First-principles data

Crystal, Space group, Case, Method, Remark, Result, experiment
rutile TiO2, P42/mnm, -, rSCAN, -, calculated electronic band gap 2.19 eV, "band gap = 3.0 eV (rutile, direct)"
HfSSe, -, two-dimensional structure, GGA-PBE, -, average two-dimensional elastic modulus E2D 72.25 N/m, -
CuPt-ordered InP0.5As0.5, -, (10-10) in-plane biaxial strain of -1.5%, GFN1-xTB (tight binding), -, V/N 26.8 Å3/atom, -
Co4SiGe3, R3, -, r2SCAN meta-GGA, doubtful: it includes the strain energy of another functional's geometry, enthalpy of formation -0.12 eV per atom, -
TaMo3S8, Imm2, (010) in-plane biaxial strain of -0.75%, rev-vdW-DF2, -, calculated electronic band gap 0.00 eV, -
ordered Ge0.75Si0.25, P-4m2, under uniaxial strain of -1% in the [001] direction, r2SCAN meta-GGA, without LO-TO splitting, ω_max(Γ) 406 1/cm, -
CeFeIrP2, I-4m2, -, GGA-PBE, -, density 9.334 g/cm3; average nearest-neighbor distance 2.461 Å; lattice parameter a 3.878 Å; mean distance d_avg of the 4 nearest atoms from the Ir site 2.305 Å, -
MgCdHg3Te5, Imm2, -, DFT-LDA, -, V/N 33.3 Å3/atom, -
HfS2, -, "two-dimensional structure, +2.25% in-plane biaxial strain", GGA-PBEsol, -, ionization potential (IP) 6.48 eV, -
C14 Laves phase ThMn2, -, -, GGA-PBEsol, -, V/N 16.2 Å3/atom, -
K3AgCr2O8, P-3m1, -, GGA-PBEsol, -, calculated Eg (direct) 2.135 eV, -
ordered AlP0.2As0.8, R3m, -, GGA-PBEsol, -, V/N 22.4 Å3/atom, -
IrNiSi2, Pmn21, (001) in-plane biaxial strain of +3%, GGA-PBE, -, distance from Si to its farthest first-shell neighbor 2.832 Å; εzz (z normal to the (001) plane) -2.751 %, -
MgPbSSe, R3m, -, GGA-PBEsol, -, average electron effective mass 0.27 m_0, -
ZrCr2MoN4, P3m1, -, PET-OMat-S (machine-learned potential), not the ground state, modulus of rigidity (Hill average) 151.8 GPa; Hill-averaged Young's modulus 373.5 GPa; elastic modulus C11 342.6 GPa; elastic modulus C12 98.13 GPa; elastic modulus C13 186.9 GPa; elastic modulus C33 573.6 GPa, -
β-MgCl2, P-3m1, "+1.5% biaxial strain in the (0001) plane, other dimensions held", PBEsol+D3(BJ), without LO-TO splitting, ω_max(Γ) 362 1/cm, -